First-principles data

| formula | space group | case | method | remark | result |
|---|---|---|---|---|---|
| RuRh2Pt6 | C2/m | neutral Pt vacancy (next to 6 Pt, 5 Rh and 1 Ru), 36-atom cell | r2SCAN meta-GGA | - | density of states N(E) averaged over approximately EF ± 0.4 eV 1.368 states/eV per atom |
| Nb3GaN | Cmcm | - | DFT (PBEsol) | - | density of states N(E) averaged over approximately EF ± 0.4 eV 0.481 states/eV per atom; Hill-averaged shear modulus GH 102.3 GPa; Young's modulus E in the Hill approximation 266.1 GPa; max. Γ phonon freq. (computed cell) 594.9 1/cm; Hill-averaged Poisson ratio 0.300; longitudinal wave velocity of the polycrystalline aggregate 6.510 km/s |
| Ta2Pt2Se5Te3 | P3m1 | neutral Li at an interstitial site (Li_i), 36-atom cell | HSE06+D3(BJ) | - | density of states N(E) averaged over approximately EF ± 0.4 eV 0.316 states/eV per atom |
| NbAu5 | P2/m | - | AM05 | - | density of states N(E) averaged over approximately EF ± 0.4 eV 0.780 states/eV per atom |
| manganese diboride | P6/mmm | N atom occupying a B lattice site (N_B), 1 in 16 | MS1 | - | density of states N(E) averaged over approximately EF ± 0.4 eV 0.255 states/eV per atom; net spin magnetization integrated over the cell 0.000 μ_B; largest local magnetic moment (spin contribution) 2.713 μ_B |
| Sr5Cu3 | Fmmm | - | BEEF-vdW | - | density of states N(E) averaged over approximately EF ± 0.4 eV 0.709 states/eV per atom |
| Sc5N4 | R-3m | - | r2SCAN meta-GGA | - | density of states N(E) averaged over approximately EF ± 0.4 eV 0.335 states/eV per atom |
| PbNbO3 | Pm-3m | neutral Pb-site vacancy (V_Pb), 40-atom cell | DFT (PBEsol) | - | density of states N(E) averaged over approximately EF ± 0.4 eV 0.317 states/eV per atom |
| Ba2CoVO6 | Fm-3m | - | PBEsol+SOC | doubtful: the run may have ended in a false, metastable or unconverged electronic or spin state | density of states N(E) averaged over approximately EF ± 0.4 eV 0.455 states/eV per atom; largest local magnetic moment (spin contribution) 2.296 μ_B; max. abs. orbital moment on a single atom 0.134 μ_B |
| Rh8Pd | I4/mmm | neutral Pd-on-Rh antisite defect (Pd_Rh) (next to 2 Pd and 10 Rh), 27-atom cell | r2SCAN+D3(BJ) | - | density of states N(E) averaged over approximately EF ± 0.4 eV 1.438 states/eV per atom |
| Pt2Al | Fm-3m | Pd substituting for Pt, 1 in 16 | DFT (PBEsol) | - | density of states N(E) averaged over approximately EF ± 0.4 eV 0.293 states/eV per atom |
| Ti6Ag5Au3 | Amm2 | - | SCAN+rVV10 | - | density of states N(E) averaged over approximately EF ± 0.4 eV 0.529 states/eV per atom; electron spin polarization in an energy window around EF 11.98 %; largest local magnetic moment (spin contribution) 0.493 μ_B |
| TaMo3Se7Cl | Amm2 | close pair | MS0 | - | density of states N(E) averaged over approximately EF ± 0.4 eV 0.395 states/eV per atom |
| Nb4ZnAlC2 | P-6m2 | Zr substituting for Nb (site 1 of 2), 1 in 16 | r2SCAN meta-GGA | - | density of states N(E) averaged over approximately EF ± 0.4 eV 0.411 states/eV per atom |
| MgRhPdZn | F-43m | - | r2SCAN meta-GGA | - | density of states N(E) averaged over approximately EF ± 0.4 eV 0.289 states/eV per atom |
| CaMg2Cu2 | C2/m | neutral B at an interstitial site (B_i), 45-atom cell | r2SCAN meta-GGA | - | density of states N(E) averaged over approximately EF ± 0.4 eV 0.438 states/eV per atom |
| HfWC | P31m | neutral interstitial W (W_i), 27-atom cell | DFT (PBEsol) | - | density of states N(E) averaged over approximately EF ± 0.4 eV 0.443 states/eV per atom |
| In2TeSe | R-3m | neutral Te-site vacancy (V_Te), 28-atom cell | DFT-LDA | - | density of states N(E) averaged over approximately EF ± 0.4 eV 0.372 states/eV per atom |
| CaCu4Al8 | C2/m | Pb substituting for Al (14-fold site), 1 in 16 | HSE06 hybrid DFT | - | density of states N(E) averaged over approximately EF ± 0.4 eV 0.213 states/eV per atom |
| SrFeGa4 | Pmma | In atom occupying a Ga lattice site (In_Ga) (4-fold site), 1 in 16 | r2SCAN meta-GGA | - | density of states N(E) averaged over approximately EF ± 0.4 eV 0.405 states/eV per atom; electron spin polarization in an energy window around EF -31.10 %; net spin magnetization integrated over the cell 6.673 μ_B; largest local magnetic moment (spin contribution) 2.196 μ_B |
| Sr4Au3Bi | I4/mmm | Ag substituting for Au (site 1 of 2), 1 in 15 | r2SCAN+rVV10 | - | density of states N(E) averaged over approximately EF ± 0.4 eV 0.459 states/eV per atom |
| Y8GeAs4S3 | R-3m | - | r2SCAN+SOC | - | density of states N(E) averaged over approximately EF ± 0.4 eV 0.223 states/eV per atom |
| Zr5Sb3As | P6_3/mcm | Sn atom occupying a Sb lattice site (Sn_Sb), 1 in 12 | DFT-LDA | - | density of states N(E) averaged over approximately EF ± 0.4 eV 0.559 states/eV per atom |
| La3Pd2Si2N3 | I4/mmm | Al atom occupying a Si lattice site (Al_Si), 1 in 10 | HSE06 hybrid DFT | - | density of states N(E) averaged over approximately EF ± 0.4 eV 0.264 states/eV per atom |
| alpha-tin | Fd-3m | Al at a substitutional site (Al_Sn), 3.12% Al | rev-vdW-DF2 | doubtful | density of states N(E) averaged over approximately EF ± 0.4 eV 0.159 states/eV per atom |
| BaLaAl2Ge2 | P-3m1 | neutral Al-on-Ge antisite defect (Al_Ge), 54-atom cell | r2SCAN meta-GGA | doubtful: the cells may differ in a second way, such as a distortion that only some of them made, so their differences needn't come from the stated change | density of states N(E) averaged over approximately EF ± 0.4 eV 0.407 states/eV per atom |
| Nb4GaTe6Se2 | Imm2 | - | DFT (PBEsol) | - | density of states N(E) averaged over approximately EF ± 0.4 eV 0.515 states/eV per atom |
| Ru5Co | P-3m1 | Ag atom occupying a Ru lattice site (Ag_Ru) (site 5 of 5), 10% Ag | TASK | - | density of states N(E) averaged over approximately EF ± 0.4 eV 0.828 states/eV per atom; electron spin polarization in an energy window around EF -7.44 %; net spin magnetization integrated over the cell 3.51 μ_B; largest local magnetic moment (spin contribution) 1.872 μ_B |
| AuSnSb | F-43m | neutral Au interstitial, 24-atom cell | HSE06 hybrid DFT | - | density of states N(E) averaged over approximately EF ± 0.4 eV 0.310 states/eV per atom |
| ZrNbCGe | P-3m1 | - | r2SCAN-L | - | density of states N(E) averaged over approximately EF ± 0.4 eV 0.405 states/eV per atom |
| TiRu6Al5 | C2/m | - | r2SCAN meta-GGA | - | density of states N(E) averaged over approximately EF ± 0.4 eV 0.720 states/eV per atom |
| LaHfP2 | R-3m | - | TM | - | density of states N(E) averaged over approximately EF ± 0.4 eV 0.356 states/eV per atom |